Computed values

## Cl-terminated Ge(001)-(2×1), neutral C atom on Ge's site, 1.28 nm² slab cell
r2SCAN+rVV10 results
remark: this method missed its lab check
ΔE(9→top), negative when favorable: 0.16 eV
segregation energy from layer 9 to layer 2, negative if favorable: -0.45 eV
E_seg, 9th → 3rd layer, between dimer rows (negative if favorable): 0.38 eV
energy change on moving the atom from the ninth to the third layer, beneath a dimer row: -0.42 eV
fourth-layer segregation energy between the dimer rows, referenced to the ninth layer, negative if favourable: 0.27 eV
energy change on moving the atom from the ninth to the fourth layer, beneath a dimer row: -0.35 eV

## In₂O₃ in the amorphous phase, H atom (neighbours In at 2.00 Å (which has 5 O), In at 2.03 Å (4 O); nearest O at 2.47 and 2.49 Å) at interstitial H (charge -1; as H on metal; nearest metals In at 2.0 Å, In at 2.0 Å, In at 2.6 Å, In at 2.8 Å and In at 3.4 Å)
HSE06 on r2SCAN geometries results
remark: such values missed their lab check, which had only other elements; a learned potential made the glass; usually not the lowest form at this charge
²H quadrupole coupling C_Q (eQV_zz/h): 0.045 MHz
asymmetry ηQ of the quadrupole coupling tensor: 0.14

## gas-phase ion-pair process e⁻ + RuF₂(OH) → RuF₂⁺ + OH⁻ + e⁻
CCSD(T)//ωB97X-D3(BJ) results
remark: not checked against measurements
thermochemical threshold Eth(0 K): 11.12 eV

## 3C-silicon carbide, Bi_C, +1 charge state, excluding phonon scattering by free carriers
PBEsol (partly with r2SCAN force constants) + T-matrix and Boltzmann transport results
remark: the same calculation in r2SCAN missed its lab check on dopants that give free carriers; the defect's scattering is probably a little low
κL at 300 K with 1 × 10¹⁷ defects/cm³: 479 W/m·K
lattice component of the thermal conductivity at 300 K with 1 × 10¹⁸ defects per cm³: 454 W/m·K
phonon thermal conductivity at 300 K and a defect density of 1 × 10¹⁹ cm⁻³: 345 W/m·K
κL at 300 K with 1 × 10²⁰ defects/cm³: 141 W/m·K

## hexagonal Pd₂Ge, r2SCAN-relaxed structure
PBEsol + Boltzmann transport with a constant relaxation time results
remark: the same calculation in r2SCAN missed its lab check on Hall coefficients for a constant mean free path; the mean Hall coefficient's sign depends on the scattering that is assumed
low-field Hall coefficient R0 for H ∥ a at T = 295 K: 1.96 ×10⁻¹⁰ m³/C
low-field ordinary Hall coeff. (295 K, B ∥ c, n-type negative): -5.39 ×10⁻¹⁰ m³/C
ordinary ⟨RH⟩ (295 K, B → 0, orientation average): -0.493 ×10⁻¹⁰ m³/C

## amorphous InGaZnO_x (In/Ga/Zn molar ratio 4/1/1), O atom (neighbours Ga at 1.83 Å (which has 5 O), In at 2.09 Å (6 O), In at 2.18 Å (5 O)), undefected host, quenched structure no. 3
r2SCAN results
remark: not checked against measurements; a learned potential made the glass
initial-state O 1s core-level binding energy shift relative to the O average in the defect-free film: -0.47 eV

## CH₃CC* → CH₂CC* + H* on Al/Co-terminated CoAl(110)
harmonic transition-state theory on rev-vdW-DF2 results
remark: this method missed its lab check on barriers
log₁₀ of the forward rate constant kf (s⁻¹) at 200 °C: 3.4
log₁₀ of the forward rate constant kf (s⁻¹) at 300 °C: 4.9
log₁₀ of the forward rate constant kf (s⁻¹) at 400 °C: 6.0
log10 of the reverse reaction rate per site in s⁻¹ at unit coverages and 300 °C: 4.8

## pair of neutral Na and Sb atoms in vacuum, in the lowest electronic state located
scalar-relativistic r2SCAN results
energy of the HOMO with the atoms 1.8 Å apart: -4.03 eV
energy of the HOMO with the atoms 2 Å apart: -3.75 eV
energy of the HOMO with the atoms 2.2 Å apart: -3.91 eV
energy of the HOMO with the atoms 2.4 Å apart: -3.93 eV
energy of the HOMO with the atoms 2.6 Å apart: -3.92 eV

## clean TiN (100) facet, reaction Ru(chd)(CO)3 → Ru(chd)(CO)2* + CO* (Ru(chd)(CO)3 = tricarbonyl(1,3-cyclohexadiene)ruthenium) at a full inhibitor layer of butanal (bound by butanal → C4H7O* + ½ H2; 5.6 per nm²), less one molecule per cell,, lateral cell area: 1.78 nm²
optB88-vdW//r2SCAN+rVV10 results
remark: not checked against measurements
transition-state energy relative to the separated reactants: 1.14 eV
ΔE‡ shift of the TS level by the inhibitor (inhibited − uninhibited, best site on each): 1.88 eV
reaction energy from the separated reactants to the adsorbed products: 0.59 eV

## extra antimony atom in organosilicate glass (SiCOH) in which every Si bears one methyl group, charge: 0, configurational average over supercells
r2SCAN+rVV10 on r2SCAN geometries results
remark: not checked against measurements; the glass is a bond-switching model; an electronic state is unsure
energy barrier to migrate 10 Å from the most stable site: 2.05 eV

## hydroxylated m-ZrO₂(1̄11) slab carrying 4.5 bridging OH per nm², reaction O-H* + MoCp2H2 → O-MoH(C5H5)2* + H2 (MoCp2H2 = bis(cyclopentadienyl)dihydridomolybdenum), lateral cell area: 1.33 nm²
HSE06-D3(BJ)//r2SCAN+rVV10 results
remark: r2SCAN+rVV10 missed its lab check on barriers; includes a rearrangement of the surface
barrier height measured from the adsorbed state: 2.11 eV

## the reaction Ni(iPr-amd)* → Ni* + iPr-amd* on Ni-terminated δ-Ni2Si(100) (axes b < a < c), iPr-amd: N,N'-diisopropylacetamidinate
RPBE//rev-vdW-DF2 results
remark: this method puts whole depositions too far uphill
reaction energy with each species adsorbed separately: -0.25 eV

## gaseous triisopropylgallium (Ga(iPr)3), Ga atom (bonded to 3 C), isolated molecular species
RPBE ΔSCF on r2SCAN+rVV10 geometries results
remark: its lab check passed, but lacked some of these elements; its calibration, in a metal, may not carry over
Ga 2p3/2 photoelectron peak position on a vacuum-referenced binding-energy scale calibrated with one experimental line: 1122.39 eV

## HBr* → Br* + H* on Br-precovered Mo(110) (6.2 Br atoms/nm²), simulation cell of 1.12 nm² in the surface plane
optB88-vdW//rev-vdW-DF2 results
remark: the same calculation in rev-vdW-DF2 missed its lab check on clean surfaces' barriers; the saddle is mainly another motion than the bond's breaking; the clean surface's value is doubtful
transition-state destabilization relative to the clean surface, both energies referenced to the gas (positive = less stable): 0.02 eV

## a-TiO₂ (4.1 OH/nm²), reaction O-H* + Mo(PhEt)2 → O-Mo(PhEt)(PhEt·H)* (Mo(PhEt)2 = bis(ethylbenzene)molybdenum), surface cell area 1.46 nm², p = 10 Pa
transition-state theory on r2SCAN+rVV10 results
remark: this method missed its lab check on sticking probabilities; a lower path may exist; a spin crossing wasn't calculated; a structure isn't fully relaxed; an electron probably moves on adsorption; its electronic state is in doubt; one patch of a glass that a learned potential made; the adsorbed molecule is an ion; the path was followed in a higher electronic state
activation energy for reaction out of the adsorbed state from the Arrhenius equation at 250 °C: 1.41 eV
log10 of the first-order pre-exponential factor for reaction of the adsorbed species in s⁻¹ at 250 °C: 12.4
log10 of the surface reaction rate constant relative to the adsorbed state, k in s⁻¹, T = 250 °C: -1.2
log10 of the forward rate per site in s⁻¹ at 250 °C, ignoring the reverse reaction: -1.3

## α-cristobalite SiO₂(101) surface with 4.9 single silanol groups per nm², O atom (in C13H17HfO4; bonded to 2 O) of the adsorbed product of the step O-Hf(MeCp)2(OMe)* + O3 → O-Hf(MeCp)(OMe)(MeCpO3)* (earlier: Hf(MeCp)2Me(OMe) binds at O-H and loses Me as CH4), 0.61 nm⁻² coverage
r2SCAN+rVV10 results
remark: the product may have lower forms
lower end of the O–O bond-length range: 1.44 Å
maximum O–O bond length: 1.45 Å
z − z(top heavy atom of the adsorbate-free surface): 2.1 Å

## pair of neutral As and Bi atoms in vacuum, lowest-lying state found, classical elastic scattering, repulsive part of the interaction, vs. relative kinetic energy
scalar-relativistic ωB97M-V results
remark: not checked against measurements
diffusion cross section at 100 eV: 5.14 Å²
diffusion cross section at 300 eV: 3.32 Å²
diffusion cross section at 1000 eV: 1.90 Å²
diffusion cross section at 3000 eV: 1.04 Å²

## the reaction CH3C(C)CC(CH)CH2* → CH2C(C)CC(CH)CH2* + H* on Ru(10-15)
rev-vdW-DF2 results
remark: this method missed its lab check
activation barrier relative to the adsorbed reactant: 0.42 eV

## single Si adatom on bare C54-TiSi2(001)
rev-vdW-DF2 results
remark: the same calculation in r2SCAN+rVV10 missed its lab check on barriers; the thin slab distorts; the surface is metastable, as it has a lower form
lowest hopping diffusion barrier: 0.908 eV
activation energy for adatom hopping in the second easiest direction: 0.909 eV

## freestanding (101)-oriented nonpolar Pbcn Hf₀.₅Zr₀.₅O₂ thin film with a thickness of 8 cation layers, indices based on a 4.9 × 5.7 × 5.2 Å unit cell, layered Hf/Zr ordering, bare surfaces
r2SCAN+rVV10 results
remark: not checked against measurements; it may have no barrier to the lower form; only metastable
mean cation–O bond length for 2-coordinate O on the higher-vacuum-level side: 2.02 Å
Bader charge averaged over O atoms bound to 2 cations on the face of higher vacuum level: -1.26 e
mean cation–O bond length for 3-coordinate O on the higher-vacuum-level side: 2.13 Å
Bader charge averaged over O atoms bound to 3 cations on the face of higher vacuum level: -1.32 e

## Si (001) (2×1 phase, H-capped elsewhere), band of the twist of SiH2 bonded to Cl and Sn (one mode per cell) at the reacting site after the step SiH2Cl2(g) → SiH2Cl* + Cl* (at the two atoms of one dimer (bare Si and bare Sn)), lateral cell size 2.4 nm²
r2SCAN+rVV10 results
remark: the product may have lower forms
harmonic frequency: 682 cm^-1
ω_harm (D in place of H): 491 cm^-1

## electron-impact dissociative attachment of CrO₂I₂ gas forming CrOI₂ and O⁻
CCSD(T)//ωB97X-D3(BJ) results
remark: not checked against measurements; some of this molecule's thresholds have a large triples correction; spin-contaminated
thermochemical threshold Eth(0 K): 3.30 eV

## F at the symmetric Σ11 (113)[11̄0] tilt GB in face-centered cubic Cu, Cu-site substitution, solute areal density 3.14 nm⁻²
LAK + Landauer transport results
remark: the same calculation in r2SCAN missed its lab check on pure metals' clean boundaries; may not be converged
ΔRA relative to the clean boundary: 0.319 fΩ m²
area-normalized resistance: 0.386 fΩ m²
mean electron reflectance: 30.4 %
Landauer conductance per unit area: 0.7880 ×10¹⁵ S/m²

## TaPtTe₅ (Cmcm, #63), r2SCAN-relaxed structure, a < b < c
PBEsol results
remark: without dispersion, so weakly bound layers or chains may lie too far apart
Sharvin conductance per unit area through the (001) plane: 0.210 ×10¹⁵ S/m²
Sharvin conductance per unit area through the (100) plane: 0.250 ×10¹⁵ S/m²
Sharvin conductance per unit area through the (010) plane: 0.0427 ×10¹⁵ S/m²
Sharvin conductance per unit area through the (110) plane: 0.242 ×10¹⁵ S/m²
Sharvin conductance per unit area through the (101) plane: 0.250 ×10¹⁵ S/m²
Sharvin conductance per unit area through the (011) plane: 0.144 ×10¹⁵ S/m²

## a regular O atom near the interface of Al2O3 on cation-terminated In0.5Ga0.5As(001), 0.6 Å into the amorphous Al2O3 from interface 2, the lower cation-terminated (001) face of In0.5Ga0.5As against Al2O3, total charge +1, reaction: H in a bond of the channel → H on the interface's O
HISS + transition-state theory with a kT/h prefactor results
remark: one path at one site in one model; the bonds that change differ from those named; not checked against measurements
log₁₀ of the forward reaction rate (s⁻¹) including zero-point energy at 125 °C: 3.0
log₁₀ of the forward reaction rate (s⁻¹) including zero-point energy at 400 °C: 7.3
log10(k_rev/s⁻¹) with zero-point energy correction at 125 °C: -2.7
log10(k_rev/s⁻¹) with zero-point energy correction at 400 °C: 3.9

## cluster of 6 Ru atoms on freestanding single-layer MoS₂ with one S vacancy per 16 top-layer S sites, most stable structure located, not reacted with the substrate
PBEsol results
remark: the same calculation in r2SCAN+rVV10 missed its lab check; each separated part has a vacancy of its own
−E_form per atom of the adsorbed cluster, relative to isolated adatoms (positive = stable): 0.17 eV
energy cost of splitting off one atom as an isolated adatom: 0.36 eV
binding energy relative to separate adsorbed clusters of 3 and 3 atoms (positive if bound): 1.04 eV

## Cl- and NH-capped β-Si₃N₄(0001) (6.0 and 6.0 sites/nm², respectively), reaction Mo(CO)6 → Mo(CO)5* + CO, lateral cell area: 1.50 nm²
r2SCAN+rVV10 results
QTAIM charge of the reacting Cl atom at the transition state: -0.80 e
QTAIM charge of the reacting Mo atom at the transition state: 1.39 e
QTAIM charge of the reacting C atom at the transition state: 1.16 e

## Ta(CH3O)5 adsorbed on Al-terminated Al3Ta(110) precovered with 7.5 CH3 per nm², 1.86 nm² cell
RPBE//rev-vdW-DF2 results
remark: the same calculation in rev-vdW-DF2 missed its lab check on clean surfaces
adsorption energy (negative values indicate binding): 0.49 eV

## clean GaAs(001)-c(4×4)β surface, reaction AsH3(g) → AsH2* + H* (dissociative adsorption) at the two atoms of one dimer (bare As and bare As), dimer in the middle position of its block, in-plane cell area 1.28 nm²
rev-vdW-DF2//r2SCAN+rVV10 results
remark: not checked against measurements; other bonds change too
product energy referenced to the separated reactants: 0.89 eV

## cobalt monosilicide (P2₁3, #198), free-standing 0.55 nm diameter [110] nanowire, Co₇Si₇ per period, 14 atoms in total
RPBE on rescaled r2SCAN geometries results
remark: partly reconstructed from the ideal cut
highest atom-resolved magnetic moment: 1.51 Bohr magnetons
minimum local magnetic moment (negative if antiparallel to the largest): -0.03 Bohr magnetons
sum of local magnetic moments per 14-atom cell: 6.73 Bohr magnetons

## short-circuited Ag(001)/PbTiO₃(001)/Ag(001) capacitor with a tetragonal P4mm film, 17 cation planes thick, ending in TiO2, fcc Ag strained to fit the film, abrupt single-domain model
PBEsol on r2SCAN+rVV10 geometries results
remark: the same calculation in r2SCAN+rVV10 missed its lab check; the electrode is strained by up to 5.0%; carriers spilled into the film in r2SCAN+rVV10, so barriers and fields reflect a pinned band edge, not the interface; includes any change in the interface's bonding
electron barrier with polarization pointing away from the electrode minus that with it pointing toward the electrode: 1.09 eV

## antipolar orthorhombic (Pbca) ZrO2 with Sc on 6.25% of the cation sites and compensating vacancies on 1.56% of the O sites, clamped to the polar phase's (111) plane at +1% biaxial strain, in its own lowest orientation, one quasi-random Zr30Sc2O63 cell
r2SCAN+rVV10 results
remark: not checked against measurements
smallest pseudocubic lattice constant: 5.058 Å
middle pseudocubic lattice parameter: 5.122 Å
longest pseudocubic lattice constant: 5.270 Å